First-principles data

Crystal; Space group; System; Theory; Remark; Result
α-quartz SiO2(10-10) carrying 7.6 nm⁻² of vicinal silanols; -; Ga atom (bonded to 3 C, and to O of the surface) of intact adsorbed GaMe3, adsorbate coverage of 0.76 per nm²; HSE06 ΔSCF on r2SCAN+rVV10 geometries; "its lab check passed, but had no case like this; its calibration, in a metal, may not carry over"; Ga 2p3/2 BE (vs. E_vac of the adsorbate-free surface, one-point calibration to experiment) 1122.03 eV
cubic nickel monoaluminide; Pm-3m, No. 221; randomly placed Ir atoms on Ni sites, defect-to-lattice-site ratio 2.8:100, corresponding to 6% of the nickel positions; LDA on PBEsol geometries; -; N(E_F) 0.41 states/(eV atom)
the reaction Si2Cl6* → SiCl2SiCl3* + Cl* on Si-terminated NbSi2(10-12) precovered with 5.2 I per nm²; -; 1.53 nm² cell; RPBE//rev-vdW-DF2; DFT didn't follow the whole path; transition-state energy referenced to the vapour-phase reactant 2.44 eV
ordered Hf0.5Zr0.5O2; Pc, No. 7; Mg at the Hf position neighboring Y at the Hf position, polar orthorhombic phase, Hf and Zr in alternate (001) planes, charge 0, spin 1/2, about C1 symmetry, nucleus: Zr with 7 O at 2.06 to 2.27 Å, 2.1 Å from the atom with the most spin; HSE; "a lower, rearranged state exists; the isotropic part is numerically unsure by about 3 MHz; the isotropic part lacks core polarization"; "⁹¹Zr hyperfine interaction tensor eigenvalue closest to zero 7.84 MHz; ⁹¹Zr hyperfine interaction tensor eigenvalue of second-largest magnitude 9.12 MHz; largest-magnitude principal value of the ⁹¹Zr hyperfine tensor 10.3 MHz"
gas-phase dissociative ionization e⁻ + VEtCl3 → VEtCl2 + Cl⁺ + 2 e⁻; -; -; CCSD(T)//ωB97X-D3(BJ); "not checked against measurements; some of this molecule's thresholds have a large triples correction"; thermodynamic threshold (T = 0 K) 16.38 eV
subsurface interstitial N under the stepped Ru(10-15) surface; -; the most weakly bound atom of an adsorbed layer of 9.9 N atoms/nm² (10 per cell), with the others left on the surface, most stable site up to 2.15 Å deep; RPBE on rescaled rev-vdW-DF2 geometries; "the same calculation in rev-vdW-DF2 missed its lab check on pure metals; reference state: metastable, as a structure with two adatoms bonded lies lower"; ΔE vs. N(ads) 0.15 eV
rutile germanium(IV) oxide; -; Cd at the Ge position, charge 0, spin 1, about D2h symmetry, nucleus: O with 3 Ge at 1.87 to 1.91 Å, 4.44 Å from the atom with the most spin, mean of 8 alike; PBEsol on HSE06 geometries; not a gapped ground state in this method; "¹⁷O hyperfine coupling (A_xx + A_yy + A_zz)/3 -1.05 MHz; axial component of the ¹⁷O hyperfine tensor, (A∥ − A_iso)/2 -2.35 MHz; C_Q(¹⁷O) 7.46 MHz; Voronoi atomic spin population ρ 0.028 electrons"
Tb-substituted m-phase Hf0.5Zr0.5O2 (P21/c) with a Tb cation fraction of 18.8% and a compensating O-vacancy fraction of 4.69%; -; σ = 0, single SQS configuration, Hf13Zr13Tb6O61; HSE; "not checked against measurements; 4f levels left out"; calculated band-gap energy (counting any defect levels) 5.32 eV
P63mc phase of InN incorporating 2.0×10²¹ Si atoms per cm³ in place of 6.25% of its In atoms; -; periodic dopants in charge state q = 0, undoped lattice parameters from r2SCAN, w/o SOC; TASK on r2SCAN geometries; the same calculation in HSE06 missed its lab check; "BM shift (undoped host, RBA, same electron density n) 2.334 eV; optical mass m_opt of the unperturbed host bands filled to the same electron concentration 0.525 m_0; unscreened plasma frequency ħω_p (rigid-band model of the undoped host, same electron density) 2.30 eV"
corundum (aluminum(III) oxide); -; Ag interstitial, spin-polarized, total moment 1 μB at charge state +2 and 0 μB at charge state +1; r²SCAN; "the same atoms are lower as another defect; such values missed their lab check"; "reorganisation energy λ for q = +2, starting at the q = +1 equilibrium geometry 1.10 eV; electron–phonon coupling strength (Huang–Rhys factor) in charge state +2, from the geometry of charge state +1 15; effective phonon frequency ħΩ for charge state +2 in the +2/+1 configuration coordinate diagram 62 meV; reorganisation energy λ for q = +1, starting at the q = +2 equilibrium geometry 1.26 eV; electron–phonon coupling strength (Huang–Rhys factor) in charge state +1, from the geometry of charge state +2 17; effective phonon frequency ħΩ for charge state +1 in the +2/+1 configuration coordinate diagram 64 meV"
amorphous Ga-Zn oxide (Ga:Zn = 1:1); -; "Ga atom (bonded to 4 O; 3.97 Å from the defect) at an O vacancy (charge 0; the missing O was bonded to 1 Ga and 2 Zn; nearest metals Ga at 1.4 Å, Zn at 1.5 Å, Zn at 1.8 Å, Ga at 3.3 Å and Ga at 3.4 Å)"; LAK on r2SCAN geometries; "such values missed their lab check; a learned potential made the glass; the sign means little, as η is near 1"; ⁷¹Ga NMR quadrupolar coupling parameter C_Q 13.3 MHz
zb-AlN:Sr,Hf with Sr on 8.33% and Hf on 8.33% of cation sites; -; σ = 0, single SQS configuration, Al40Sr4Hf4N48; LDA; not checked against measurements; cell parameter a 4.471 Å
CoSi2; Fm-3m; cleavage through a sheet of interstitial C in the (111) plane, fluorite-type structure, 2.05 C per nm² or 1 per 4 primitive cells of the plane, neutral cell, cut between atomic planes 1.53 Å apart, with Si outermost on both sides, with C on the relaxed surface after cleaving; r²SCAN; -; work function Φ (of the face with C) 4.77 eV
aluminium nitride; -; S at the N position neighboring an Al vacancy defect, charge 0, spin 1, about Cs symmetry, nucleus: Al with 3 N at 1.86 to 1.87 Å and 1 S at 2.25 Å, 3.83 Å from the atom with the most spin, mean of 2 alike; PBEsol on HSE06 geometries; the isotropic part lacks core polarization; "²⁷Al Fermi contact coupling A_iso 1.98 MHz; ²⁷Al anisotropic hyperfine constant b (A∥ = a + 2b) 1.00 MHz"
rupture of the In–O linkage of In(OH)2(H2O)-OIn(OH)2(H2O) (a molecular model of In2O3) in water on attack by HO2⁻ (whose O–O linkage stays intact); -; with 3 extra explicit water molecules and 1 M etchant, route where the new group first attaches to the metal; PBE0-D3(BJ)/SMD//B3LYP-D4; "this method missed its lab check; the change with temperature is unreliable; the metal has fewer neighbors than in many solids, so may react far more easily than its film; the metal may hold too few waters; ωB97M-V's barriers on metals are below measured ones; forms with a further bridge, which can be much lower, were left out"; log₁₀(k_TST/s⁻¹) per bond (80 °C, [etchant] = 1 M) 7.8
the aqueous equilibrium [Mn(CH2N5)(H2O)5]⁺ + CH2N5⁻ ⇌ [Mn(CH2N5)2(H2O)4] + H2O; -; ligand, in any protonation state: 5-aminotetrazolate; r2SCAN-D4/SMD//B3LYP-D4 with no outer waters; "the same calculation in ωB97M-V/SMD missed its lab check; the method's mean absolute error on like measurements is 10.1 log units"; base-10 logarithm of the binding constant K at 25 °C 3.6
amorphous gallium zinc oxide with an atomic Ga:Zn ratio of 2:1; -; "O atom (neighbours Ga at 1.85 Å (which has 4 O), Ga at 1.88 Å (5 O), Ga at 1.93 Å (4 O); 2.61 Å from the defect) at an O vacancy (charge 0; the missing O was bonded to 2 Ga and 1 Zn; nearest metals Ga at 1.4 Å, Zn at 1.7 Å, Ga at 1.8 Å, Zn at 3.3 Å and Ga at 3.5 Å)"; r2SCAN ΔSCF; "not checked against measurements; a learned potential made the glass"; O 1s XPS binding energy shift vs. the mean over O atoms in the defect-free film 0.04 eV
gas-phase insertion pathway from RuOF4 + SiCl2 to RuO(SiCl2F)F3; -; -; CCSD(T)//ωB97X-D3(BJ); "the same calculation in ωB97M-V missed its lab check on transition metals' reaction enthalpies; a species has a lower, rearranged form"; heat of reaction ΔH at 298 K -375.9 kJ mol⁻¹
SiO2 on strained Si0.75Ge0.25(110) lattice-matched in plane to Si; -; "Si atom (bonded to 1 H at 1.60 Å, 1 O at 1.63 Å and 2 Si at 2.33 to 2.34 Å; bonded to the added H; 0.4 Å into the Si0.75Ge0.25 from the interface) at interstitial H (charge +1; 1.4 Å into the Si0.75Ge0.25 from the interface) in a stack"; HSE06 ΔSCF; "atoms' shifts narrowly missed their lab check; one small model of the interface; the frozen core made Si's shifts 12% too large in test molecules"; Si 2p BE shift (reference: mean line position inside defect-free Si0.75Ge0.25) 1.79 eV
ferroelectric orthorhombic hafnium(IV) oxide; -; Mg at the Hf position neighboring Si at the Hf position, defect charge -3, C1 point symmetry; r²SCAN; -; "average distance between the defect Si atom and 3 neighboring O atoms 1.679 Å; net spin magnetic moment 1 μB"
cubic tantalum(III) nitride; Fm-3m, No. 225; free-standing 0.99 nm diameter [100] nanowire, Ta16N16 per period, 32 atoms in total; PBEsol + non-self-consistent spin-orbit coupling on rescaled r2SCAN geometries; functionals differ widely on its moments; N(E_F) 0.709 states/(eV atom)
Si0.5Ge0.5(100) slab with one Si-bound OH and one Ge-bound H per dimer, alternating between the two sides of the row; -; "Ru atom (in O3Ru; bonded to 3 O, and to Ge of the surface) of reacted RuO4 (split into O2Ru (on Ge and Si), O (on Si) and O (on Ge and Si)), adsorbate coverage of 0.82 per nm²"; r2SCAN ΔSCF on r2SCAN+rVV10 geometries; "not checked against measurements; one random arrangement of the alloy; other products may be lower; less sure for a transition metal in a compound"; ΔBE_initial(Ru 3d5/2) vs. Ru bonded to 4 O in RuO4(g) -6.48 eV
wurtzite GaN; P63mc; Ca on Ga's site next to Cd on Ga's site, net spin 1 μB at charge -1 and 0 μB at charge -2, in a metastable form at charge -2; DD-r2SCAN + one-dimensional multiphonon theory with HSE06 coupling; "the pair isn't bound at some charges; from an extrapolated curve; other routes probably dominate; such values missed their lab check badly, and real capture can be far faster"; direct non-radiative multiphonon capture cross-section for holes at 300 K, defect initially in charge state -2 1.2e-18 cm²
the reaction Ni(CH2CHCH2)(Cp)* → Ni(CH2CCH2)(Cp)* + H* on Ni-terminated δ-Ni2Si(100) (axes b < a < c) precovered with 7.6 H per nm²; -; 1.05 nm² cell; RPBE//rev-vdW-DF2; "the surface itself rearranges; the layer rearranges into a higher form than its reference, and a lower one may exist; only an estimate, as no saddle converged"; transition-state energy referenced to the vapour-phase reactant 1.31 eV
gallium monoarsenide; -; Ga-on-As antisite neighboring the H interstitial, spin-polarized, total moment 1 μB at charge state 0 and 0 μB at charge state -1; HSE; such barriers missed their lab check, and real ones can be far lower; "classical barrier to electron trapping by the defect in charge state 0, from configuration-coordinate curves 0.28 eV; Marcus barrier for electron capture in charge state 0 0.48 eV; Marcus barrier for hole capture in charge state -1 0.06 eV"
3C-carborundum; F-43m, No. 216; Mo at the Si position, 3C polytype, charge 0, spin 1, about Td symmetry, nucleus: Si with 4 C at 1.88 to 1.89 Å, 5.34 Å from the atom with the most spin, mean of 12 alike; PBEsol on HSE06 geometries; -; Voronoi atomic spin population ρ 0.002 electrons
initially bare tetragonal SrTiO3(001), TiO2-ended, after replacing 2.5 O per nm² by S; -; reaction O(surface) + 1/2 S2(g) → S(surface) + 1/2 O2(g), 1.21 nm² supercell; RPBE//r2SCAN+rVV10; "not checked against measurements; a rebuilt layer, which a real surface needn't reach"; mean differential reaction energy over the range from zero to this coverage 0.74 eV
Al2SiO5 in the amorphous state; -; reaction Si-O + H2 → Si-H + H-O of one molecule with one Si-O bond, one Si–O site (1.57 Å) chosen for a low transition state, Si attacked and bonded to 4 O, O leaving and bonded to 1 Si and 1 Al at 121° to the bond, at the saddle point of the reaction; r2SCAN+rVV10; "a learned potential made the glass; other bonds change too; the attacked bond doesn't fully break"; "imaginary frequency (rest of the glass fixed) 588 cm^-1; d(Si–O) between the attacked and leaving atoms 1.68 Å; distance of the molecule's attacking hydrogen atom from the attacked silicon atom 2.16 Å; distance d(H–H) between the molecule's attacking atom and the atom being transferred 1.25 Å; r(leaving O···transferred H) 1.08 Å"
Zr at the Σ13 (431)[-111] symmetric tilt grain boundary in bcc Mo; -; one solute atom per 1.01 nm²; r²SCAN; only its sign was checked against measurements; "Rice-Wang ΔW_sep per solute, no solute migration to a better surface site after cleavage (< 0 embrittling) -0.08 eV; segregation-induced change in ideal work of fracture per unit area, solute staying at its as-cleaved site -0.01 J/m^2"
SiHF3* → SiHF2* + F* on Rh(100); -; -; harmonic transition-state theory on optB88-vdW//rev-vdW-DF2; "the same calculation in rev-vdW-DF2 missed its lab check on barriers; it probably has a faster way to split; DFT didn't follow the whole path"; "log10 k_fwd (s⁻¹) at 200 °C 4.5; log10 k_fwd (s⁻¹) at 300 °C 5.8; log10 k_fwd (s⁻¹) at 400 °C 6.7; log10 of the reverse reaction rate per site in s⁻¹ at unit coverages and 300 °C 9.6; log10 of the probability of reaction per surface impingement from the gas at 300 °C -7.0"
2H-moly disulfide; -; N at the S position neighboring Ti at the Mo position, 2H polytype, at the measured lattice, charge -1, atom: Ti with 1 N at 1.97 Å and 5 S at 2.43 to 2.49 Å, part of the defect; r²SCAN; -; ground-state Bader charge of Ti 1.68 e
amorphous indium zinc oxide with an atomic In:Zn ratio of 5:1; -; "O atom (bonded to 3 In; 3.20 Å from the defect) at an O vacancy holding two H (charge 0; as two H on metals; the missing O was bonded to 3 In; nearest metals In at 2.0 Å, In at 2.3 Å, In at 2.5 Å, Zn at 2.9 Å and In at 3.4 Å)"; r²SCAN; "not checked against measurements; a learned potential made the glass; with the core hole its sign may differ"; "initial-state contribution to the O 1s binding energy shift from the average over O atoms in the defect-free film -0.68 eV; O 1s BE shift (initial state only, same atom, defective minus pristine) -0.03 eV"